Computed values

We ran r2SCAN+rVV10 on TiSe2(0001)/Cu2O(111) and found that its minimum distance across the interface d_min is 2.37 Å and its interface dipole (ID) is 0.52 eV.
When Ti3Al(0001) on a SiO2(101) (I-42d) substrate is calculated with r2SCAN+rVV10 with HSE06 band edges (remark: this method failed a lab check: a barrier's change between two metals on one substrate), the Schottky barrier to the conduction band is 2.64 eV and the Schottky barrier to the valence band is 5.19 eV.
We ran r²SCAN on a ScSi contact to Si(001), with Er segregated at the interface and found that its interfacial energy per unit area (γ_int) is 0.60 J m⁻².
When TaNi2(001)/ZrSiS(001) is calculated with r2SCAN+rVV10, the interfacial work of separation is 2.00 J m⁻², the minimum distance across the interface d_min is 2.08 Å and the ΔΦ (TaNi2 relative to ZrSiS) is 0.44 eV.
We ran r2SCAN+rVV10 on TaAs2(100)/YIr2(110) and found that its interfacial work of separation is 3.55 J m⁻², its minimum distance across the interface d_min is 2.33 Å and its ΔΦ (TaAs2 relative to YIr2) is 0.49 eV.
When Al in place of Si at the interface of SiO2 on Si(110), abrupt model (1.59×10¹⁴ per cm²) is calculated with HSE06 (remark: energies inside the insulator are largely the cost of charging the slab; an idealized interface; this method failed its lab check), the total energy with the impurity replacing Si in the interior of Si minus that with it at the main interface site is 0.66 eV and the E(Si site, 1st atomic layer of Si) − E(main interface site) is 0.00 eV.
We ran r²SCAN on a TiSi2 contact to Si(111), with Be segregated at the interface and found that its interfacial energy per unit area (γ_int) is 1.34 J m⁻².
When I4/mmm VNi3(001) on Pnnm RuSb2(101) is calculated with r2SCAN+rVV10 with HSE06 band edges (remark: this method failed a lab check: a barrier's change between two metals on one substrate), the Schottky barrier to the conduction band is 0.13 eV and the Schottky barrier to the valence band is 0.39 eV.
We ran r²SCAN on a PdGe contact to AlAs(110) and found that its interfacial energy per unit area (γ_int) is 0.91 J m⁻².
We ran HSE06 + spin-orbit coupling on In0.1875Al0.1875Ga0.625N/GaN on GaN(10−10) (remark: this method failed a lab check: barrier for holes) and found that its valence band offset (In0.1875Al0.1875Ga0.625N relative to GaN) is -0.009 eV.
We ran r2SCAN+rVV10 with HSE06 band edges on KAs(001) on top of GaSb(110) and found that its valence band offset (KAs relative to GaSb) is 0.46 eV and its conduction band offset (KAs relative to GaSb) is 1.19 eV.
We ran r2SCAN+rVV10 with HSE06 band edges on W2C(101) on a CuNbO3(110) substrate (remark: this method failed a lab check: a barrier's change between two metals on one substrate) and found that its Schottky barrier to the conduction band is 0.79 eV and its Schottky barrier to the valence band is 1.45 eV.
When MgGeP2(001) on top of CdSnP2(100) is calculated with r2SCAN+rVV10 with HSE06 band edges (remark: not checked against measurements), the valence band offset (MgGeP2 relative to CdSnP2) is -0.33 eV and the conduction band offset (MgGeP2 relative to CdSnP2) is 0.56 eV.
When amorphous Zr1O1.71N0.19 on GaAs is calculated with r²SCAN (remark: a learned potential made the glass; this method failed its lab check), the density of the insulating layer is 5.186 g cm⁻³ and the insulator's high-frequency relative permittivity ε_∞ is 4.748.
When the SiSn (3.125% Sn)/SiGe (43.75% Ge) heterojunction, pseudomorphic on Si0.5Ge0.5(110) is calculated with HSE06 + spin-orbit coupling, the conduction band offset (Si0.5625Ge0.4375 relative to Si0.96875Sn0.03125) is 0.232 eV, the valence band offset (Si0.96875Sn0.03125 relative to Si0.5625Ge0.4375) is -0.189 eV, the calculated E_g(Si0.96875Sn0.03125) is 0.963 eV and the calculated E_g(Si0.5625Ge0.4375) is 1.005 eV.
When a film of Ni3Re on a-Al2O3 is calculated with r²SCAN (remark: a learned potential made the glass; this method failed a lab check: effective work function on HfO₂), the effective work function is 4.492 eV.